First-principles data

- a free-standing (110) film of 6 cation layers cut from tetragonal (P42/nmc) HfO2, indexed on a 3.6 × 3.6 × 5.2 Å cell, with 2 HF taken up on each face per 26 Å² cell: r²SCAN on r²SCAN+rVV10 geometries (remark: not checked against measurements; it may have no barrier to the lower form; the bare film was held to its symmetry; only metastable) ΔE$_{ads}$ per HF vs. the bare slab (exothermic if negative) -2.542 eV
- vacuum-separated ZrO$_2$ (101) slab containing 8 cation planes and constructed from the non-centrosymmetric orthorhombic structure (space group Pca2_1), polar axis: c, adsorbed H$_2$O: 4 per face, cell area: 37 Å²: r²SCAN on r²SCAN+rVV10 geometries (remark: the same calculation in r2SCAN+rVV10 missed its lab check; includes the effect of the field from its faces' net charge; it may have no barrier to the lower form; only metastable) ΔE$_{ads}$ per H$_2$O vs. the bare slab (exothermic if negative) -1.298 eV
- vacuum-separated Hf$_{0.5}$Zr$_{0.5}$O$_2$ (011) slab containing 8 cation planes and constructed from the non-centrosymmetric orthorhombic structure (space group Pca2_1), P$_s$ along c, interleaved Hf and Zr atomic layers, each surface carrying 3 H$_2$O and the positive one donating 1 H⁺ to the negative one, counts per 37 Å² cell: PBEsol on r²SCAN+rVV10 geometries (remark: not checked against measurements; rough, as the bare film leaves this phase) total adsorption energy E$_{ads}$ of H$_2$O per cell, referenced to the clean film (negative = exothermic) -6.850 eV